surface reaction CH₂C(C)O_ads → CHC(C)O_ads + H_ads on single-crystal Mo(111) by r2SCAN+rVV10//rev-vdW-DF2 (remark: the same calculation in rev-vdW-DF2 missed its lab check) -> activation energy from the adsorbed reactant 0.91 eV
the reaction HiPr-amd* → iPr-amd* + H* on Al/Ni-terminated NiAl(110), HiPr-amd: N,N'-diisopropylacetamidine, iPr-amd: N,N'-diisopropylacetamidinate by r2SCAN+rVV10//rev-vdW-DF2 (remark: the same calculation in rev-vdW-DF2 missed its lab check) -> activation energy from the adsorbed reactant 0.56 eV, ETS − E(gas-phase reactant) -0.91 eV